DFT results

MoN (Pnma, orthorhombic), tantalum interstitial defect ($\mathrm{Ta_{i}}$) by PBEsol on r2SCAN geometries (remark: not checked against measurements; the perfect host can distort, which makes this less sure; it pushes an atom of Mo off its site) -> heat of solution of Ta from bulk tantalum 7.23 eV
V$_{2}$N (P-31m, trigonal), zinc interstitial defect ($\mathrm{Zn_{i}}$) by optB86b-vdW on r2SCAN geometries (remark: not checked against measurements) -> heat of solution of Zn from bulk zinc 5.12 eV
NbSi$_{2}$ (P6$_{2}$22, hexagonal), silicon-site indium ($\mathrm{In_{Si}}$), chemical potentials bounded by the elemental phases or spontaneous vacancy formation, competing compounds not considered by r²SCAN (remark: not checked against measurements) -> dissolution energy of In from bulk In (Nb-rich) 0.95 eV, dissolution energy of In from bulk In (Si-rich) 1.75 eV
additional gold atom in the amorphous Ru$_{80}$P$_{20}$ matrix, largest-void insertion with ionic relaxation, mean of the per-site values by PBEsol on r2SCAN geometries (remark: not checked against measurements; a learned potential made the glass) -> insertion energy relative to bulk Au 1.65 eV
additional titanium atom in the amorphous SiO$_{2}$ matrix, +2 charge state, Fermi level at the middle of the gap, averaged over supercells using the most stable site in each by HSE06 on r2SCAN geometries (remark: not checked against measurements; a learned potential made the glass) -> E$_{sol}$ (ref. free Ti atom) -3.57 eV
HfN (Fm-3m, cubic), V_N–He complex, He surrounded by 3 Hf and 3 N, including the cost of creating the vacancy, relative to gas-phase He and pure elemental N by PBEsol on rescaled r2SCAN geometries (remark: not checked against measurements) -> energy of solution ΔE$_{sol}$ (ZPE not included) 6.82 eV, solution energy including r2SCAN zero-point energy 6.93 eV
RhSi (Pnma, orthorhombic), silicon-site lithium ($\mathrm{Li_{Si}}$) by PBEsol on r2SCAN geometries (remark: not checked against measurements) -> Li impurity formation energy, referenced to bulk Li and bulk Si 1.78 eV
interstitial Y atom in Si-rich hydrogenated amorphous silicon nitride (a-SiN:H) containing 13 at.% H, +1 charge state, Fermi level at the middle of the gap, averaged over supercells using the most stable site in each by PBEsol on r2SCAN geometries (remark: not checked against measurements; the glass is a bond-switching model) -> insertion energy relative to bulk Y -1.28 eV, E$_{sol}$ (ref. free Y atom) -5.89 eV
amorphous SiO$_{2}$ with one OH group to six Si, containing one interstitial Ge atom, q = 0, average of the lowest-energy sites of the cells by r²SCAN (remark: not checked against measurements; the glass is a bond-switching model) -> insertion energy relative to bulk Ge 1.09 eV, E$_{sol}$ (ref. free Ge atom) -2.79 eV
Ta (Im-3m, cubic), vacancy-trapped sulfur, S coordinated by 5 Ta, vacancy formation energy included, S referenced to gas-phase S$_{2}$ by r²SCAN (remark: not checked against measurements) -> energy of solution ΔE$_{sol}$ (ZPE not included) -0.53 eV, dissolution energy including zero-point vibrational energy -0.51 eV
additional lanthanum atom in the amorphous Mo$_{2}$C matrix, largest-void insertion with ionic relaxation, mean of the per-site values by RPBE on r2SCAN geometries (remark: not checked against measurements; a learned potential made the glass) -> insertion energy relative to bulk La 1.80 eV
additional silver atom in the amorphous LaAlO$_{3}$ matrix, +1 charge state, Fermi level at the middle of the gap, averaged over supercells using the most stable site in each by DD-PBE0 on r2SCAN geometries (remark: not checked against measurements; a learned potential made the glass) -> E$_{sol}$ (ref. free Ag atom) -1.28 eV
NiAl (Pm-3m, cubic), nickel-site iridium ($\mathrm{Ir_{Ni}}$) by RPBE on r2SCAN geometries (remark: not checked against measurements) -> Ir impurity formation energy, referenced to bulk Ir and bulk Ni -0.42 eV
TiB$_{2}$ (P6/mmm, hexagonal), lithium interstitial defect ($\mathrm{Li_{i}}$) by PBEsol on r2SCAN geometries (remark: not checked against measurements; may not be converged with the cell's size) -> heat of solution of Li from bulk lithium 6.28 eV
Ti2CN (I41/amd), Cl trapped at a vacancy of Ti, Cl next to 5 Ti and 4 C and 5 N, host C displaced off the lattice sites, including the vacancy's formation, Cl taken from Cl2 gas, removed Ti referred to the pure element by RPBE on rescaled r2SCAN geometries (remark: not checked against measurements) -> energy of solution ΔE$_{sol}$ (ZPE not included) 6.25 eV, solution energy including r2SCAN zero-point energy 6.30 eV
additional molybdenum atom in the amorphous ZrO$_{2}$ matrix, +6 charge state, Fermi level at the middle of the gap, averaged over supercells using the most stable site in each by r²SCAN (remark: not checked against measurements; a learned potential made the glass) -> insertion energy relative to bulk Mo 0.63 eV, E$_{sol}$ (ref. free Mo atom) -4.98 eV
W$_{2}$C (P-31m, trigonal), tungsten-site yttrium ($\mathrm{Y_{W}}$), chemical potentials bounded by the elemental phases or spontaneous vacancy formation, competing compounds not considered by r²SCAN (remark: not checked against measurements) -> dissolution energy of Y from bulk Y (W-rich) 0.10 eV, dissolution energy of Y from bulk Y (C-rich) 0.05 eV
Pd$_{2}$Si (P-62m, hexagonal), silicon-site cobalt ($\mathrm{Co_{Si}}$), most stable of the symmetry-inequivalent sites, chemical-potential limits from the pure elements or the onset of spontaneous vacancies, other compounds neglected by r²SCAN (remark: not checked against measurements) -> dissolution energy of Co from bulk Co (Pd-rich) -0.03 eV, dissolution energy of Co from bulk Co (Si-rich) 2.05 eV
Hf (P6$_{3}$/mmc, hexagonal), vacancy-trapped fluorine, F coordinated by 3 Hf, vacancy formation energy included, F referenced to gas-phase F$_{2}$ by r²SCAN (remark: not checked against measurements) -> energy of solution ΔE$_{sol}$ (ZPE not included) -2.10 eV, dissolution energy including zero-point vibrational energy -2.08 eV
WC (P-6m2, hexagonal), carbon-site indium ($\mathrm{In_{C}}$) by RPBE on r2SCAN geometries (remark: not checked against measurements) -> defect formation energy of dissolved In, carbon chemical potential from diamond, In from its bulk 10.83 eV
W (Pm-3n, cubic), antimony at a substitutional site ($\mathrm{Sb_{W}}$), most stable of the symmetry-inequivalent sites by optB86b-vdW on r2SCAN geometries (remark: not checked against measurements) -> heat of solution of Sb from bulk antimony 1.93 eV
additional rhodium atom in the amorphous TiSi$_{2}$O$_{6}$ matrix, +2 charge state, Fermi level at the middle of the gap, averaged over supercells using the most stable site in each by HSE06 on r2SCAN geometries (remark: not checked against measurements; a learned potential made the glass) -> E$_{sol}$ (ref. free Rh atom) -2.64 eV
IrSi (Pnma, orthorhombic), argon interstitial defect ($\mathrm{Ar_{i}}$), most stable site, Ar next to 4 Ir and 5 Si, host Si/Ir displaced off the lattice sites, Ar taken from Ar gas by PBEsol on rescaled r2SCAN geometries (remark: not checked against measurements; the small cell strains the interstitial, raising its energy) -> energy of solution ΔE$_{sol}$ (ZPE not included) 8.02 eV, solution energy including r2SCAN zero-point energy 8.07 eV
Ti$_{5}$Si$_{3}$ (P6$_{3}$/mcm, hexagonal), titanium-site magnesium ($\mathrm{Mg_{Ti}}$), most stable of the symmetry-inequivalent sites, chemical-potential limits from the pure elements or the onset of spontaneous vacancies, other compounds neglected by optB86b-vdW on r2SCAN geometries (remark: not checked against measurements) -> dissolution energy of Mg from bulk Mg (Ti-rich) 1.35 eV, dissolution energy of Mg from bulk Mg (Si-rich) 0.11 eV